[DFT (r2SCAN)] amorphous indium gallium zinc oxide with an atomic ratio of In:Ga:Zn = 1:4:1, O atom (bonded to 1 In, 1 Ga and 1 Zn; 3.74 Å from the defect) at an O vacancy holding one H (charge +1; as H on metal; the missing O was bonded to 3 Ga; nearest metals Ga at 1.7 Å, Ga at 1.9 Å, Ga at 2.4 Å, Ga at 3.6 Å and Ga at 3.8 Å) (remark: such values missed their lab check; a learned potential made the glass): ¹⁷O quadrupolar coupling constant C_Q = -4.21 MHz, asymmetry parameter η of the electric field gradient tensor = 0.82
[LAK on r2SCAN geometries] amorphous gallium-zinc oxide (2:1 Ga:Zn), O atom (bonded to 1 Ga and 3 Zn; 3.69 Å from the defect) at an O vacancy holding one H (charge +1; as H on metal; the missing O was bonded to 2 Ga and 1 Zn; nearest metals Ga at 2.1 Å, Zn at 2.4 Å, Ga at 2.5 Å, Ga at 2.6 Å and Zn at 3.2 Å) (remark: such values missed their lab check; a learned potential made the glass): ¹⁷O quadrupolar coupling constant C_Q = -1.31 MHz